| Formula | System | Functional | Remark | Result |
|---|---|---|---|---|
| a-Al$_2$O$_3$ (7.2 OH/nm²) | reaction nPrCOOH → C4H7O2* + H* (by O-H scission; nPrCOOH = butanoic acid), 1.11 nm² cell, gas at 10 Pa | transition-state theory on HSE06-D3(BJ)//r2SCAN+rVV10 | r2SCAN+rVV10 missed its lab check on sticking probabilities; one patch of a glass that a learned potential made; the product can fall back, so it assumes a further step that takes 1 s; the slab has a lower form; with estimated vibrations | log10 of the net rate per site in s⁻¹ at 150 °C, ignoring competing reactions -0.9; log10 of the net rate per site in s⁻¹ at 250 °C, ignoring competing reactions -1.3; log10 of the net rate per site in s⁻¹ at 350 °C, ignoring competing reactions -3.4; log10 of the net rate per site in s⁻¹ at 450 °C, ignoring competing reactions -4.9 |
| Ru(0001) (clean surface) | reaction Ru(C6H6)(chd) → Ru(chd)* + C6H6* (Ru(C6H6)(chd) = (benzene)(1,3-cyclohexadiene)ruthenium) at a full inhibitor layer of aniline (bound by aniline → C6H6N* + ½ H2; 1.9 per nm²), 1.57 nm² cell, gas at 10 Pa | transition-state theory on optB88-vdW//r2SCAN+rVV10 | not checked against measurements; a spectator ligand has slipped on or left its metal; from a constrained structure, not a true saddle; the inhibitors move aside, over an unknown barrier; the product can fall back, so it assumes a further step that takes 1 s; the top may be a constrained point on the way into the layer; with estimated vibrations | log10 of the net rate per site in s⁻¹ at 150 °C, ignoring competing reactions -2.5; log10 of the net rate per site in s⁻¹ at 250 °C, ignoring competing reactions -3.3; log10 of the net rate per site in s⁻¹ at 350 °C, ignoring competing reactions -5.0 |